When HfIrCu (Cmcm, no. 63) (-0.75% biaxial strain in the (010) plane) is calculated with SCAN+rVV10, the density of electronic states g(E) within roughly 0.2 eV on either side of the Fermi level is 0.534 states/eV per atom.
We ran SevenNet-l3i5 (machine-learned potential) on Mg4ZnSe5 (I4/m, no. 87) and found that its B_0 is 67 GPa.
When Ta2CoRu5 (I4/mmm, no. 139) is calculated with HSE06, the cell volume per atom is 13.9 Å^3/atom.
When CaScS2 (P63/mmc) is calculated with HSE06, the density of electronic states g(E) within roughly 0.2 eV on either side of the Fermi level is 0.364 states/eV per atom.
We ran PET-OMat-S (machine-learned potential) on Mg4PdAl (I422, no. 97) and found that its lowest optical phonon frequency at Γ (imaginary shown as negative) is 112.7 cm^-1.
We ran r²SCAN+D3(BJ)-ATM on Li2BeSiTe4 (I-4, no. 82) (at 6 GPa) (remark: without LO-TO splitting) and found that its highest optical phonon frequency at Γ is 518 cm^-1.
When ScGaAl2N4 (P3m1) (-1% uniaxial strain along [0001]) is calculated with r2SCAN (remark: without LO-TO splitting), the highest optical phonon frequency at Γ is 790 cm^-1.
We ran PBEsol+SOC on MgLa3Y2 (P4/mmm, no. 123) and found that its density of electronic states g(E) within roughly 0.2 eV on either side of the Fermi level is 1.411 states/eV per atom.
We ran WC on Cd3Se2Te (P3m1, no. 156) and found that its cell volume per atom is 30.0 Å^3/atom.
We ran r2SCAN on GaAl3N3P (Amm2, no. 38) (at 3 GPa) and found that its longest Al bond length in the first coordination shell is 2.011 Å and its change in cell volume is -1.824 %.
We ran HSE06+D3(BJ) on BiSbSTeSe (Cm) (+2% biaxial strain in the (100) plane, other dimensions held) and found that its calculated electronic band gap is 0.66 eV.
We ran rMS-RPBEl on La4Sc (R-3m, no. 166) (at 2 GPa) and found that its cell volume per atom is 32.0 Å^3/atom.
We ran HSE06 on Ni3Ge (P63/mmc) (on the lattice of Ni3Sn) and found that its calculated electronic band gap is 0.00 eV.
We ran PBEsol on Cu2CdSiSSe3 (Cm) (+1.6% uniaxial strain along [100], other dimensions held) and found that its strain energy per atom is 1.929 meV per atom and its axial stress under uniaxial loading (tensile positive) is 1.817 GPa.
We ran LDA on KNbO3 (P4mm) (-4.5% uniaxial strain along [001], other dimensions held) and found that its strain energy per atom is 30.03 meV per atom and its axial stress under uniaxial loading (tensile positive) is -20.46 GPa.
When LaRhPb3 (I4mm, no. 107) is calculated with r²SCAN+rVV10+SOC, the cell volume per atom is 27.1 Å^3/atom.